r²SCAN gives HfTiMo₂ (space group P2/m) (at 1.5 GPa) a density of states within about 0.2 eV of the Fermi level of 1.031 states/eV per atom.
GGA-PBE predicts that TaVN₂ (space group Imm2) (remark: doubtful) has a density of states within about 0.2 eV of the Fermi level of 0.090 states/eV per atom.
r2SCAN+rVV10 gives Fe₂CoPt₅ (space group P4/mmm) (on the lattice of Fe2CoNi5) a density of states within about 0.2 eV of the Fermi level of 0.648 states/eV per atom, a spin polarisation near the Fermi level of -20.62 % and a largest spin moment on one atom of 2.868 μB.
GGA-PBE predicts that AgPtCu₆ (space group P-6m2) has a density of states within about 0.2 eV of the Fermi level of 0.304 states/eV per atom.
LAK gives SiC (space group Cm) a density of states within about 0.2 eV of the Fermi level of 0.158 states/eV per atom.
PW91 predicts that a freestanding sheet of Re₃S₅Se has a density of states within about 0.2 eV of the Fermi level of 0.320 states/eV per atom.
rev-vdW-DF2 gives TaWCN (space group P3m1) a density of states within about 0.2 eV of the Fermi level of 0.300 states/eV per atom and a mean Fermi velocity of 2.912 10⁵ m/s.
GGA-PBEsol gives Ag₃In₃BiSb (space group Pmm2) (remark: doubtful: the k-mesh, or the interpolation on it, may be too coarse) a density of states within about 0.2 eV of the Fermi level of 0.379 states/eV per atom.
GGA-PBEsol predicts that Ta4VCN4 (space group Cm) has a density of states within about 0.2 eV of the Fermi level of 0.394 states/eV per atom.
LAK predicts that AuInSn₂ (space group P-3m1) has a density of states within about 0.2 eV of the Fermi level of 0.304 states/eV per atom and a mean Fermi velocity of 9.784 10⁵ m/s.
r²SCAN predicts that LaTi₃Si₄ (space group Pm) (-3.6% biaxial strain in the (010) plane, other dimensions held) has a density of states within about 0.2 eV of the Fermi level of 0.536 states/eV per atom, an energy relative to the unstrained cell of 37.97 meV/atom and a mean in-plane stress, positive in tension of -10.09 GPa.
GGA-PBE predicts that YPd₂Si₂ (space group I4/mmm) has a density of states within about 0.2 eV of the Fermi level of 0.499 states/eV per atom.